Simulation summary

HISS predicts that P on Si's site near the interface of SiO2 on Si(001) (model 3) (1.5 Å into the amorphous SiO2 from interface 2, at a site bonded to 4 O, Fermi level at the VBM of Si, against black P and Si) (remark: one site in one model; includes a wider rearrangement of the stack; not checked against measurements) has a formation energy (charge 0) of 4.57 eV.
ωB97M-V//ωB97X-D3(BJ) predicts that the pre-reaction complex of the gas-phase ligand exchange Ta(CH3)F4 + Al(CH3)3 → Ta(CH3)2F3 + Al(CH3)2F (spin-zero state) (remark: not checked against measurements) has an enthalpy at 298 K relative to the separated reactants of -43.4 kJ/mol.
r²SCAN+rVV10 gives the reaction Zr(NMe2)4 → Zr(NMe2)3* + NMe2* (dissociative adsorption) on anatase TiO2(101) without adsorbates (1.16 nm² supercell) a highest occupied level of the slab (before the step, relative to vacuum) of -7.85 eV, a lowest unoccupied level of the slab (before the step, relative to vacuum) of -4.97 eV and a change in the cell's outward dipole (with the products adsorbed, from the surface before the step) of 0.77 e Å.
rev-vdW-DF2 gives the transition state for diffusion of C into the Al-terminated θ-CuAl2(001) surface (1.4 C atoms per nm², between the lowest-energy site up to 2.15 Å below the surface and the lowest-energy site 2.15–5 Å below it) a largest displacement of a host atom of 0.56 Å and a strain energy of the host lattice of 0.79 eV.
r2SCAN meta-GGA predicts that polar orthorhombic HfO2 whose cation sites are 6.25% Al and 6.25% Gd, with 3.12% of the O sites vacant to compensate (zero stress, single Hf28Al2Gd2O62 SQS cell, homogeneous polarization switching with polar and spacer layers interchanged) (remark: the same calculation in r2SCAN+rVV10 missed its lab check; the polar phase is strongly distorted; real films switch at far lower fields) has an intrinsic coercive field from the path's steepest slope (forward) of 9.2 MV/cm and an intrinsic coercive field from the path's steepest slope (backward) of 4.1 MV/cm.
HSE06//r²SCAN+rVV10 gives the removal of one surface atom as SnBr4(g) on initially bare rutile SnO2(110), after adsorbing 7.0 HBr per nm² (1.29 nm² cell) (remark: not checked against measurements; a rebuilt layer, which a real surface needn't reach; an upper bound; sensitive to the slab's thickness) a removal energy (at the easiest site found, with any ligands taken from the surface) of 1.53 eV.
r²SCAN+rVV10 predicts that polar orthorhombic (Pca21) HfO2 with La on 6.25% of the cation sites and Ta on 6.25% of the cation sites (clamped to the polar phase's (001) plane at +2% biaxial strain, in its own lowest orientation, one quasi-random Hf28La2Ta2O64 cell) (remark: not checked against measurements) has a shortest edge of the pseudocubic cell of 4.998 Å, a middle edge of the pseudocubic cell of 5.159 Å and a longest edge of the pseudocubic cell of 5.360 Å.
transition-state theory with Eckart tunneling on ωB97M-V//ωB97X-D3(BJ) predicts that the gas-phase abstraction Pt(MeCp)(CH3)3 + Br → Pt(cyclo[C(CH2)CHCHCHCH])(CH3)3 + HBr (remark: not checked against measurements) has a log10 of the rate constant in cm³ molecule⁻¹ s⁻¹ (100 °C, high-pressure limit) of -15.8, a log10 of the rate constant in cm³ molecule⁻¹ s⁻¹ (200 °C, high-pressure limit) of -15.1, a log10 of the rate constant in cm³ molecule⁻¹ s⁻¹ (300 °C, high-pressure limit) of -14.6 and a log10 of the rate constant in cm³ molecule⁻¹ s⁻¹ (400 °C, high-pressure limit) of -14.2.
r2SCAN meta-GGA gives B trapped at a vacancy of Mo in Mo3Al in Pm-3n (B coordinated by 11 Mo and 1 Al, one Al displaced from its lattice site onto the Mo sublattice) a shortest B-Mo distance of 2.64 Å, a shortest B-Al distance of 2.76 Å and a distance of B from the nearest ideal Al site (a vacated one) of 0.07 Å.
harmonic transition-state theory on rev-vdW-DF2 gives the surface reaction (CH3)2NNH2(ads) → N(CH3)2(ads) + NH2(ads) on NH-covered Mo(110) (10.7 NH per nm²) (surface cell area 1.12 nm²) (remark: this method missed its lab check on clean surfaces' barriers; may be too fast, as any rise to the separated fragments isn't counted; further bonds break past the saddle) a log10 of the forward rate constant in s⁻¹ (200 °C) of 5.4, a log10 of the forward rate constant in s⁻¹ (300 °C) of 6.6 and a log10 of the forward rate constant in s⁻¹ (400 °C) of 7.4.
HSE06 hybrid DFT predicts that a vacancy on the boron sublattice neighboring oxygen incorporated on the nitrogen sublattice (V(B)–O(N)) in h-boron nitride in P6_3/mmc (at the measured lattice, charge 0, spin 1, about C2v symmetry, nucleus: N with 3 B at 1.44 to 1.45 Å, 2.37 Å from the atom with the most spin, mean of 2 alike) has an isotropic ¹⁴N hyperfine coupling a of 6.87 MHz, an axial ¹⁴N hyperfine coupling b (A∥ = a + 2b) of 1.41 MHz, a quadrupole coupling eQVzz/h of ¹⁴N of -0.32 MHz, a field-gradient asymmetry η of 0.83, a net spin on the atom (in its Voronoi cell) of 0.043 electrons and a net s spin on the atom (in its PAW sphere) of 0.005 electrons.
harmonic transition-state theory on optB88-vdW//rev-vdW-DF2 gives Si2H6* → SiH3SiH2* + H* on Rh(211) already carrying 5.6 × 10¹⁴ Cl adatoms/cm² (surface cell area 1.07 nm²) (remark: the same calculation in rev-vdW-DF2 missed its lab check on clean surfaces' barriers; the saddle has no imaginary mode on a rigid slab; the saddle is mainly another motion than the bond's breaking) a log10 of the reaction probability per collision from the gas (300 °C, if the layer doesn't block it) of -0.7.
HSE06 on r²SCAN+rVV10 geometries gives wurtzite GaN with Ca on 25% of the cation sites and Nb on 12.5% of the cation sites (stress-free, one quasi-random Ga30Ca12Nb6N48 cell) (remark: this method missed its lab check) a computed band gap (counting any defect levels) of 2.4 eV.
r²SCAN ΔSCF on r²SCAN+rVV10 geometries gives an N atom (in C2H6N; bonded to 2 C, and to Al of the surface) of reacted Sn(NMe2)4 (split into C6H18N3Sn (on Al) and C2H6N (on Al)) on bare Al(111) slab (coverage = 0.91/nm2) (remark: not checked against measurements; other products may be lower) a core-level N 1s binding-energy shift (relative to N bonded to 2 C and Sn in gaseous Sn(NMe2)4, after adding the adsorbate-free surface's work function) of -1.79 eV, an initial-state part of the N 1s shift (relative to N bonded to 2 C and Sn in gaseous Sn(NMe2)4, after adding the adsorbate-free surface's work function) of 0.14 eV and a final-state (screening) part of the N 1s shift (relative to N bonded to 2 C and Sn in gaseous Sn(NMe2)4, after adding the adsorbate-free surface's work function) of -1.93 eV.
HSE06 on r²SCAN+rVV10 geometries gives cubic (zinc blende) Zn0.67Mg0.33O with 8.33 cation% substitutional Na and compensating O vacancies (4.17% of O sites) (fully relaxed, single Zn28Mg16Na4O46 SQS) (remark: not checked against measurements) a highest filled level relative to the wurtzite phase's (aligned at the anions) of 0.10 eV and a lowest empty level relative to the wurtzite phase's (aligned at the anions) of -0.13 eV.
harmonic transition-state theory on optB88-vdW//rev-vdW-DF2 gives the reaction CH3CH2CH2* → CH3CH2CH* + H* on Al-terminated Ni2Al3(10-11) (remark: the same calculation in rev-vdW-DF2 missed its lab check on barriers) a log10 of the forward rate constant in s⁻¹ (200 °C) of -1.1, a log10 of the forward rate constant in s⁻¹ (300 °C) of 1.3, a log10 of the forward rate constant in s⁻¹ (400 °C) of 3.0 and a log10 of the backward rate constant in s⁻¹ (300 °C, per site at unit coverages) of 0.2.